Crystal, Space group, System, Theory, θD from the mean sound velocity [K]
VMoC, P3m1, on the lattice of TaVC, DFT-PBEsol, 603.2